Simulation summary

Task: estimate the r2SCAN+rVV10 result for one Kr atom in Y2Si2O7 glass (remark: not checked against measurements; a learned potential made the glass; in some cells a lower path may be missing, or counted from a lower form of the glass).
Answer: median of E_TS − E_gas for permeation over 5 cells (TS: highest point of the easiest path through the glass, gas: free-gas reference state) 4.51 eV, ZPE-corrected permeation barrier (highest point on the lowest-barrier path through the glass, relative to the free gas, median of 5 cells) 4.53 eV, median diffusion activation energy E_D (5 cells, maximum along the most favourable pathway through the glass, measured from the most stable site) 3.58 eV and migration energy E_m including zero-point energy (highest point of the easiest path across the glass, relative to the most stable site, 5-cell median) 3.58 eV

Q: What does PBEsol at r2SCAN's lattice give for the H-vacancy pair (H_i–V_As) in zincblende AlAs [F-43m, cubic] (defect charge 0, point group C2v) (remark: the cell may be too small; may depend on the cell's size and k-points)?
A: The mean separation of the defect's hydrogen atom from 2 neighbouring aluminum atoms is 1.835 Å.

Task: estimate the spin-polarized r2SCAN+rVV10 on geometries relaxed without spin result for a short-circuited V(001)/PbZr0.5Ti0.5O3(001)/V(001) capacitor with a tetragonal P4mm film (16 cation planes thick, ending in (Zr,Ti)O2 below and PbO above, ordered alloy, bcc V strained to fit the film, single domain, polarized toward the top interface) (remark: the same calculation in HSE06 missed its lab check; the electrode is strained by up to 5.3%; a band edge is near the Fermi level in r2SCAN+rVV10, so carriers may spill into the film).
Answer: electron barrier height for polarization directed away from the interface 0.20 eV, E_C − E_F at the interface that the polarisation points towards 0.59 eV, Φ_p (P pointing away from the interface) 2.60 eV and hole Schottky barrier height with polarization pointing toward the interface 2.21 eV

Task: estimate the ωB97M-V/C-PCM//B3LYP-D4 result for the aqueous cleavage of the Si-O bond of Si(SiH3)3-OH (a cluster model of silicon) by OH⁻ (3 additional explicit water molecules, 1 M etchant, associative mechanism) (remark: this method missed its lab check).
Answer: activation free energy at 25 °C (largest rise from the reactants or any earlier minimum) 53.9 kJ/mol and per-bond log10 TST rate (rate in s⁻¹) for 1 M etchant at T = 25 °C 3.4

Q: What does r2SCAN+rVV10 give for one Ar atom in amorphous Ta3N5 (at one cell's bottleneck, in a ring of 5 Ta and 5 N atoms, centred 0.77 Å from the nearest atom of the undisturbed glass, closest contact Ar to N 2.65 Å, at the transition state) (remark: a learned potential made the glass; bonds of the glass change; a lower path may be missing)?
A: The argon partial charge from Bader analysis is -0.07 e, the largest single-atom displacement of the glass network is 2.43 Å, the deformation energy of the glass is 5.04 eV and the residual E_strain (gas removed) is 3.88 eV.

Q: What does PBEsol give for the band of the bend of OH bonded to Si (the higher in wavenumber of 2 such; one mode per cell) at the reacting site after the step O-H* + SiMe3(NMe2) → O-SiMe3* + HNMe2 on α-quartz SiO2(0001) with 9.7 geminal silanols per nm² (1.4 nm² cell) (remark: not checked against measurements; the product may have lower forms)?
A: The absolute IR intensity A per cell (E-field perpendicular to the surface) is 3.8 km/mol.

Q: What does r2SCAN ΔSCF on r2SCAN+rVV10 geometries give for an N atom (bonded to H and 2 C, and to Si of the surface) of intact adsorbed HNMe2 on clean β-Si3N4(10-10) slab (adsorbate coverage of 0.76 per nm²) (remark: not checked against measurements; a bond of the surface opens)?
A: The ΔE_B(N 1s) vs. gas-phase HNMe2 N bonded to H and 2 C is 3.18 eV, the initial-state part of the N 1s shift (relative to N bonded to H and 2 C in gaseous HNMe2) is 4.72 eV and the final-state (screening) part of the N 1s shift (relative to N bonded to H and 2 C in gaseous HNMe2) is -1.54 eV.

Q: What does r2SCAN+rVV10 give for the band of the in-plane vibration of H bonded to three Ir (the 2nd highest in wavenumber of 3 such; one mode per cell) at the reacting site after the step SiH3* → SiH2* + H* (earlier: SiH4 dissociates at its bond to H) on clean Ir(111) surface (simulation cell of 1.0 nm²) (remark: such values missed their lab check in r2SCAN+rVV10; one H had left the Si atom beforehand, which the equation doesn't show; the product may have lower forms)?
A: The harmonic normal-mode frequency is 480 1/cm and the harmonic wavenumber with deuterium substituted for hydrogen is 340 1/cm.

Task: estimate the r2SCAN+rVV10 result for the etch step (*Si)2(*SiH)Si• + CH3Cl(g) → (*Si)2(*SiH)SiCl + CH3(g) (the dangling bond taking Cl from CH3Cl) on (2×1)-reconstructed Si(100) surface with each dimer atom capped by a single H (in-plane cell area of 1.18 nm²).
Answer: Si-Cl distance at the transition state (a bond that the reaction forms) 2.44 Å, scissile Cl–C bond length in the transition structure 2.02 Å and transition-state imaginary frequency ν‡ (lower limit) 339 1/cm

Q: What does r2SCAN+rVV10 give for one Ar atom in amorphous Si44O66 (SiOₓ, x = 1.5) (at rest in the lowest-energy site of one cell, centered 3.01 Å from the nearest atom of the pristine glass, shortest contact Ar–O 3.06 Å) (remark: the glass is a bond-switching model)?
A: The argon partial charge from Bader analysis is 0.00 e, the largest single-atom displacement of the glass network is 0.08 Å and the deformation energy of the glass is 0.01 eV.

Task: estimate the optB86b-vdW on r2SCAN geometries result for vacancy-assisted Al migration in Pd2Si [P-62m, hexagonal] (Pd-substitutional, in a pair with V_Pd, rich limits at Δμ_i = 0 or zero vacancy formation energy, whichever is reached first, without other compounds) (remark: the same calculation in r2SCAN missed its lab check; diffusion in real samples may be far faster).
Answer: activation energy of diffusion with equilibrium vacancies, Pd-rich 2.63 eV and activation energy of diffusion with equilibrium vacancies, Si-rich 1.62 eV

Task: estimate the r²SCAN result for an O atom (bonded to 2 In and 1 Ga; 2.60 Å from the defect) at an O vacancy (charge 0; the missing O was bonded to 3 Ga; nearest metals Ga at 1.4 Å, Ga at 1.9 Å, Ga at 2.3 Å, In at 3.4 Å and Ga at 3.7 Å) in amorphous In-Ga oxide (In:Ga = 1:1) (remark: such values missed their lab check; a learned potential made the glass; the sign means little, as η is near 1).
Answer: oxygen-17 quadrupolar coupling C_Q 4.72 MHz and η_Q 0.90

Q: What does optB88-vdW on rev-vdW-DF2 geometries give for an ordered monolayer of the thiol C10H5F17S (R-SH → RS* + ½ H2, R = 1H,1H,2H,2H-perfluorodecyl) on bare ZrN(100) (3.82 molecules per nm², 2 per cell) (remark: this kind of calculation missed its lab check; such changes were mostly too negative; noisy by about 0.05 eV)?
A: The work function shift relative to the uncoated surface is 2.64 eV.

Q: What does RPBE on rescaled PBEsol geometries give for B atom adsorption on the (100) surface of Cu [Fm-3m, cubic] (unreconstructed vicinal (9 -1 1) surface, steps along [011], 11.4 Å terraces, one B per 7.6 Å of step, B at the step bonded to 2 step-foot, 2 terrace and 1 step-edge Cu) (remark: not checked against measurements)?
A: The relative energy ΔE with respect to the most favorable terrace site is 0.02 eV.

Task: estimate the harmonic transition-state theory on rev-vdW-DF2 result for TaCl5(ads) → TaCl4(ads) + Cl(ads) on TaSi2(10-12) (Si termination, Si precoverage 11.8 nm⁻²) (A = 1.53 nm²) (remark: this method missed its lab check on clean surfaces' barriers; may be too fast, as any rise to the separated fragments isn't counted).
Answer: log10 of the reaction probability per incident gas molecule at 300 °C 0.0

Task: estimate the RPBE//r2SCAN+rVV10 result for the reaction Pd* + 2 Cl* + 2 Hacac(g) → Pd vacancy + Pd(acac)2(g) + 2 HCl(g) at a top Pd atom (originally bonded to 4 Cl) on α-PdCl2(110) (1.55 nm² cell) (remark: r2SCAN+rVV10 missed its lab check on which materials etch).
Answer: ΔE_rxn per atom removed (overall reaction) 1.53 eV

Q: What does HSE06 give for an added Cl atom (bonded to 1 Si at 2.14 Å and 1 Hf at 2.73 Å with an angle of 113°; 1.0 Å into the amorphous HfO2 from the interface) at a Si dangling bond (backed by three Si) with added Cl (charge 0; at the interface) in a stack of Si(001) with an overlayer of HfO2 (remark: one small model of the interface)?
A: The q_IAO(Cl) in the ground state is -0.20 e.

Task: estimate the LAK on r2SCAN geometries result for an In atom (bonded to 5 O at 2.07 to 2.20 Å) in amorphous In-Ga-Zn oxide (In:Ga:Zn = 1:1:2) (defect-free, quenched sample 8) (remark: such values missed their lab check, which had only other elements; a learned potential made the glass).
Answer: ¹¹⁵In nuclear quadrupole coupling constant (C_Q) 230 MHz

Task: estimate the rev-vdW-DF2//r2SCAN+rVV10 result for the reaction O(g) → O(surface) on H-passivated Ge(110), one H per top Ge, with 26.5 nm⁻² O added by adsorption (cell area 1.36 nm²) (remark: r2SCAN+rVV10 missed its lab check on metals; a rebuilt layer, which a real surface needn't reach).
Answer: mean reaction energy between zero coverage and this coverage -5.60 eV

Q: What does r²SCAN give for a free-standing (112) nanofilm (thickness 0.68 nm) of NbAs [I41md, tetragonal] (6 atomic planes, asymmetric terminations, Nb-terminated upper surface with an ordered array of 3.2 O adatoms per nm², 300 K, current parallel to [1-10], site-projected within atomic spheres) (remark: magnetic here, unlike the bulk, perhaps spuriously; functionals differ widely on its moments; very sensitive to the Fermi level)?
A: The ballistic conductance fraction on the O adatoms is 1.4 %, the proportion of the total ballistic conductance G_bal in atomic plane 1 from the top (a plane of niobium) is 39.9 %, the proportion of the total ballistic conductance G_bal in atomic plane 2 from the top (a plane of arsenic) is 3.9 %, the proportion of the total ballistic conductance G_bal in atomic plane 3 from the top (a plane of niobium) is 20.3 %, the proportion of the total ballistic conductance G_bal in atomic plane 4 from the top (a plane of arsenic) is 2.3 % and the proportion of the total ballistic conductance G_bal in atomic plane 5 from the top (a plane of niobium) is 28.5 %.

Task: estimate the LAK on r2SCAN geometries result for a Zn atom (bonded to 4 O at 1.89 to 2.09 Å) in amorphous In-Zn oxide (In:Zn = 1:5) (defect-free, quenched sample 5) (remark: such values missed their lab check; a learned potential made the glass).
Answer: C_Q (e²qQ/h) of ⁶⁷Zn -21.9 MHz

Q: What does r²SCAN give for an O atom (bonded to 2 Ga and 1 Zn; 2.95 Å from the defect) at an O vacancy (charge +2; the missing O was bonded to 2 Ga and 1 Zn; nearest metals Zn at 2.6 Å, Zn at 3.0 Å, Ga at 3.1 Å, Ga at 3.2 Å and Ga at 3.6 Å) in gallium zinc oxide (amorphous, 2 Ga per 1 Zn) (remark: not checked against measurements; a learned potential made the glass; without the cell's charged background, about 0.2 eV higher per unit of positive charge; with the core hole its sign may differ)?
A: The initial-state O 1s core-level binding energy shift relative to the O average in the defect-free film is 0.28 eV and the initial-state O 1s core-level shift (CLS) from the same atom's binding energy in the pristine structure is 0.25 eV.

Q: What does RPBE on r2SCAN geometries give for vacancy-assisted Sc migration in W2C [P-31m, trigonal] (substitutional on the W site, paired with V_W) (remark: not checked against measurements; activation energies built on it missed their lab check)?
A: The barrier to migration parallel to the (001) plane is 3.14 eV, the E_m (3D), upper bound is 3.23 eV and the highest saddle-point energy for solute jumps, relative to the most stable solute–vacancy pair is 2.26 eV.

Task: estimate the r2SCAN + one-dimensional multiphonon theory with HSE06 coupling result for the vacancy-S pair (V_C–S_C) in 4H-SiC (at the h site of C and the k site of C, spin moment 1 μB in charge state +3 and 0 μB in charge state +2) (remark: the pair isn't bound at some charges; the repulsion is overstated; such values missed their lab check badly, and real capture can be far faster).
Answer: σ_p (direct multiphonon, 300 K, q = +2) 5.8e-20 cm²